Simulation summary

| Compound | Symmetry | Method | Result |
|---|---|---|---|
| rhombohedral CeNaSe₂ | R3̄m, No. 166 | r²SCAN+rVV10 | average vibrational frequency of the sodium atoms 139 cm-1; average vibrational frequency of the cerium atoms 112 cm-1; average vibrational frequency of the selenium atoms 125 cm-1 |
| orthorhombic CaBa₃Si₂ | Ibam, No. 72 | r²SCAN | average vibrational frequency of the barium atoms 68 cm-1; average vibrational frequency of the calcium atoms 157 cm-1; average vibrational frequency of the silicon atoms 182 cm-1 |